Task: estimate the MS1 result for In2PAs (No. 160).
Answer: calculated smallest direct gap 0.258 eV

Q: What does LDA give for MgSe (magnesium selenide) (No. 160)?
A: The energy relative to the zinc blende structure is -3.20 meV/atom.